First-principles data

Calculations on the (100) surface of ZrAuAl2 (space group Cmcm) (10.2 Å film) with AM05 yield an E_vac − EF of 3.97 eV.
With r2SCAN, we obtain for the neutral point defect Vac_Pt in Ca2Pt3Zn (space group #166) (cell size N_atoms = 24) a DOS within ~0.4 eV of EF of 0.360 states/eV per atom.
With HSE06, we obtain for the point defect W_Mo (site 1 of 2) in ZnMo2O7 (space group #4) (dopant: W, 12.5%) (remark: doubtful: differences from other cells or methods may come from unequal k-meshes, smearings or other settings) a computed largest energy gap near the Fermi level of 5.435 eV and a computed E_gap (HOMO-LUMO) of 5.435 eV.
Calculations on CsCaMnCl6 (space group C2) with r2SCAN+rVV10 (remark: doubtful) yield an average electron effective mass of 7.04 m0.
With rMS-RPBEl, we obtain for a (110)-oriented VCr2Mn surface (space group #216) (6.0 Å slab) (remark: doubtful: the run may have ended in a false, metastable or unconverged electronic or spin state) an E_vac − EF of 4.49 eV.
With r2SCAN, we obtain for Nb substituting for Zr in ZrRh3Zn2 (space group P-3m1) (1 in 6) a cell length a of 4.362 angstrom, a lattice constant c of 10.63 angstrom, an average distance from the dopant site to its 14 nearest neighbors of 2.836 angstrom and a relative change in volume per atom of -0.545 %.
With PET-OMAD-S+D3(BJ) (machine-learned potential), we obtain for the point defect Sn_As (site 2 of 2) in ordered InAs0.75Sb0.25 (space group #25) (1-in-12 replacement) a ΔE_sub of 1.04 eV.
With rev-vdW-DF2, we obtain for Hf substituting for Zr in YZr2N3 (space group P-3m1) (1 in 8) a DOS within ~0.4 eV of EF of 0.284 states/eV per atom.
With r2SCAN+SOC, we obtain for the neutral point defect Ir_Pt in W2Ir9Pt (space group #123) (cell size N_atoms = 48) a DOS within ~0.4 eV of EF of 0.647 states/eV per atom.
Calculations on a two-dimensional crystal of ZrSnS4 (space group #11) (1 ML) with rVV10 yield an E_vac − E_VBM of 6.78 eV.
With r2SCAN, we obtain for the point defect In_Hf in La2Hf3O9 (space group #197) (1-in-6 replacement) a total spin magnetic moment of the cell of 1 Bohr magnetons and a maximum atom-resolved spin moment of 0.456 Bohr magnetons.
Calculations on the neutral point defect Vac_Pt (next to 4 Au and 8 Pt) in Pt6AuGa (space group #123) (cell size N_atoms = 32) with r2SCAN yield a DOS within ~0.4 eV of EF of 0.830 states/eV per atom.
Calculations on Al12CoNi2 (space group #12) with r2SCAN (remark: doubtful: the cell and its end members may not have kept one structure) yield an alloy formation enthalpy from the Cmmm parent compounds Al4Co and Al4Ni of 57.78 meV per atom.
Calculations on a neutral Te interstitial in Zr6AlTe2 (space group P31m) (27-atom cell) with HISS yield a DOS within ~0.4 eV of EF of 0.513 states/eV per atom.
With HSE06, we obtain for YFe2GeP (space group #107) (remark: doubtful: it includes the strain energy of another functional's geometry) a formation energy per atom of -0.32 eV/atom.
With r2SCAN, we obtain for the point defect Fe_W in Zr2W2C3 (space group #166) (1-in-8 replacement) a DOS within ~0.4 eV of EF of 0.295 states/eV per atom, a spin polarization near the Fermi level of -7.98 %, a total spin magnetic moment of the cell of 2.664 Bohr magnetons and a maximum atom-resolved spin moment of 2.609 Bohr magnetons.